When an Si-backed O dangling bond (one Si neighbour) near the SiO2/Si(111) interface (4.2 Å into the amorphous SiO2 from interface 1, Fermi level at the VBM of Si, against H2 molecules) is calculated with HSE06 (remark: one site in one model; the defect moves or rebonds away from this site; its rebonding leaves an atom further out short of a bond; not checked against measurements), the defect formation energy from the H-passivated site, charge state 0 is 0.47 eV.
We ran r²SCAN on a threefold-coordinated Ge atom with one dangling bond and three Ge neighbours, near the interface between GeO2 and Ge(110) (0.9 Å into the Ge from interface 1, Fermi level at the VBM of Ge, against H2 molecules) (remark: one site in one model; not checked against measurements) and found that its defect formation energy from the H-passivated site, charge state +1 is 1.19 eV, its defect formation energy from the H-passivated site, charge state 0 is 0.79 eV and its defect formation energy from the H-passivated site, charge state -1 is 0.70 eV.
When an O dangling bond backed by one Hf near the amorphous HfO2/monolayer WSe2 interface (1.3 Å into the amorphous HfO2 from interface 1, Fermi level at the VBM of monolayer WSe2, against H2 molecules) is calculated with r2SCAN+rVV10 (remark: one site in one model; includes a wider rearrangement of the stack; not checked against measurements), the defect formation energy from the H-passivated site, charge state +1 is 2.98 eV.
We ran HISS on a Si dangling bond back-bonded to two C and one O near the SiO2/3C-SiC(001) interface (0.8 Å into the 3C-SiC from interface 1, Fermi level at the VBM of 3C-SiC, against H2 molecules) (remark: one site in one model; not checked against measurements) and found that its defect formation energy from the H-passivated site, charge state +1 is -0.71 eV, its defect formation energy from the H-passivated site, charge state 0 is 1.29 eV and its defect formation energy from the H-passivated site, charge state -1 is 4.43 eV.